Simulation summary

r2SCAN ΔSCF on r2SCAN+rVV10 geometries run on bare Ta(110), surface Ta atom (bonded to 10 Ta, and to Si of the adsorbate; level with the adsorbate-free surface's top heavy atom) beside reacted SiHMe3 (split into C3H9Si (on Ta) and H (on Ta)), coverage 0.81 per nm² (remark: its lab check passed, but had no case like this; other products may be lower) finished: Ta 4f7/2 binding energy (referenced to the Fermi level, calibrated to one measured line) = 21.91 eV, XPS chemical shift of Ta 4f7/2 from the substrate component = 0.34 eV, initial-state part of BE(Ta 4f7/2) − BE(substrate Ta 4f7/2) = 0.41 eV, screening component of the substrate-referenced tantalum 4f7/2 binding-energy shift = -0.07 eV
PBEsol run on α-cristobalite SiO₂(101) surface with 4.9 single silanol groups per nm², band of the Hf-H stretch of HfH bonded to four O (one mode per cell) at the reacting site after the step O-Hf(OMe)3* → O-HfH(OMe)2* + H2C=O (earlier: Hf(OMe)4 monomer binds at O-H and loses OMe as MeOH), cell area 1.6 nm² (remark: such values missed their lab check in r2SCAN+rVV10; another conformer than in r2SCAN+rVV10; the product may have lower forms) finished: ω_harm = 1681 cm-1
RPBE//rev-vdW-DF2 run on decomposition of surface-bound HCOOH to surface-bound COOH and H on Ru(0001) with 5.9 coadsorbed CO per nm², surface cell area 1.02 nm² (remark: the barrier may be too high, as the path starts above the reactants' lowest state) finished: reverse reaction barrier with respect to separately adsorbed products = 1.01 eV, transition-state energy relative to that on the clean surface, both referenced to the gas phase = 0.40 eV
r2SCAN+rVV10 run on porous organosilicate glass (SiCOH) with two methyl groups to three Si (modelled as Si27C18O45H54), reaction Si-CH3 + HBr → Si-Br + CH4 of one molecule with one Si-CH3 bond, at one 1.84 Å bond picked as typical, with the attacked Si bonded to 3 O and 1 C, and the leaving C to 3 H and 1 Si at angles of 110°, 110° and 112° to the bond (remark: the glass is a bond-switching model) finished: zero-point contribution to the precursor-state energy (referenced to the gas-phase molecule and pristine glass) = 0.05 eV, ZPE correction to the barrier measured from the separated reactants (free gas and empty glass) = 0.07 eV, reaction zero-point correction ΔZPE (vs. free gas and empty glass, by-product outgassed) = 0.08 eV
r²SCAN run on Si on Hf's site near the interface of Hf0.5Zr0.5O2/SiO2 on Si(001), 0.7 Å deep in amorphous Hf₀.₅Zr₀.₅O₂ from its first interface with SiO₂, interface 2, site bonded to 6 O (remark: one site in one model; shallow levels aren't counted) finished: stable charge state throughout the Si band gap = 0.00 e
RPBE on rescaled r2SCAN geometries run on tantalum phosphide (TaP) (I4₁md), substrate-free layer, 1.83 nm thick, parallel to the (100) plane, 11-layer slab at 300 K, current in the [001] direction (remark: not checked against measurements; functionals differ widely on its moments) finished: ballistic Landauer conductance per width = 1.69 G₀/nm, conductance per unit cross-section in the ballistic limit = 0.0710 ×10¹⁵ S/m², area-normalized ballistic conductance relative to bulk = 2.98, σ/σ_bulk (same constant τ) = 1.45, percentage of ballistic conductance carried by majority-spin electrons = 57 %
PBEsol run on Si-doped wurtzite Al₀.₇₅Sc₀.₂₅N with Si on 6.25% of cation sites and charge-compensating vacancies on 2.08% of cation sites, (0001) epitaxial film, biaxial strain of +2%, alloy modelled by one Al₃₂Sc₁₂Si₃N₄₈ SQS, spatially uniform P reversal passing through hexagonal BN-like layers (remark: not checked against measurements) finished: energy barrier to polarisation reversal, ΔE_b = 134.2 meV per formula unit, E_reversed − E_initial (dopants fixed in place) = 0.1 meV per formula unit, P_s along c (ΔP/2) = 102.6 μC/cm2
DD-PBE0 on HSE06 geometries run on zircon-type hafnium orthosilicate, manganese replacing hafnium, charge 0, spin 3/2, about C2v symmetry, nucleus: Mn with 6 O at 1.91 to 2.11 Å, part of the defect and with the most spin finished: net spin within the atom's Voronoi cell = 3.157 electrons
r2SCAN on HSE06 geometries run on diamond cubic silicon, complex of a lattice vacancy and lithium in an interstitial position, charge +1, spin 1, about C3v symmetry, nucleus: Si with 3 Si at 2.32 to 2.35 Å and 1 Li at 2.48 Å, with the most spin, mean of 3 alike finished: net spin within the atom's Voronoi cell = 0.342 electrons
optB88-vdW//rev-vdW-DF2 run on loss of one O atom from adsorbed CF₃CO to the Rh(100) surface, leaving CCF₃* and O* (remark: not checked against measurements) finished: reaction energy relative to isolated adsorbed species, without coadsorbate interactions = -0.18 eV
r2SCAN with half a core hole run on amorphous gallium zinc oxide with an atomic Ga:Zn ratio of 2:1, O atom (of a hydroxyl; neighbours Ga at 1.84 Å (which has 4 O), Zn at 1.89 Å (4 O); H at 0.987 Å; 0.99 Å from the defect) at interstitial H (charge +1; as a hydroxyl; nearest metals Zn at 2.4 Å, Ga at 2.5 Å, Ga at 2.8 Å, Ga at 2.8 Å and Ga at 2.9 Å), 1 eV broadening, energies calibrated against the measured ZnO peak (remark: not checked against measurements; a learned potential made the glass; includes a lasting rearrangement of the glass) finished: absorption cross-section at the only O K-edge peak = 1.40 Mb
ωB97M-V/SMD//B3LYP-D4 run on oxidation of the Si–Ge bond in the SiGe cluster model SiH₂(GeH₃)-GeH₃ by HOCl in aqueous solution, microsolvated by 3 additional waters, 1 mol/L etchant, concerted oxidation (remark: this method missed its lab check) finished: Gibbs free energy of the reactant complex relative to the separated reactants at 25 °C = 25.9 kJ mol⁻¹, Gibbs energy of the transition state relative to the separated reactants (Si-O forms, Ge-O forms, Si-Ge breaks, O-Cl breaks and H transfer, 25 °C) = 105.9 kJ/mol, Gibbs free energy change from the separated reactants to the product complex at 25 °C = -347.0 kJ mol⁻¹